First-principles data

NiSb2 (010) (Pnnm)/AlGaN2 (010) (Pmc2_1) [wurtzite (10-10)] interface by r²SCAN+rVV10 → shortest distance across 2.17 Å, interface dipole 0.20 eV
PdAs2 (111) (Pa-3)/Sr2Ge (001) (Pnma) interface by r²SCAN+rVV10 → shortest distance across 2.43 Å, interface dipole 2.13 eV
TiP on AlGaN2(10-10) by r²SCAN with HSE06 band edges (remark: this method failed its lab check) → electron barrier 0.74 eV, hole barrier 3.45 eV
Os(0001) on TiO2-ended SrTiO3(001) (cubic perovskite structure) by r²SCAN+rVV10 with HSE06 band edges → electron barrier 0.42 eV
Fm-3m GeTe(110) on R-3m B6As(10-11) by r²SCAN+rVV10 with HSE06 band edges → valence offset (film less substrate) 1.93 eV, conduction offset (film less substrate) -1.18 eV
Y2C3 (110) (I-43d)/Cr3C (010) (Pnma) interface by r²SCAN+rVV10 → work of separation 4.07 J/m², shortest distance across 1.87 Å, contact potential -1.94 eV
KNO3 (11-20) (R3m)/SmSF (001) (P4/nmm) by r²SCAN+rVV10 with HSE06 band edges (remark: 4f levels left out) → valence offset (film less substrate) -2.06 eV, conduction offset (film less substrate) 0.95 eV
Sr2Nb5O9 (001) (P4/mmm)/In4Se3 (010) (Pnnm) interface by r²SCAN+rVV10 with HSE06 band edges (remark: this method failed a lab check: a barrier's change between two metals on one substrate) → electron barrier -0.24 eV, hole barrier 0.87 eV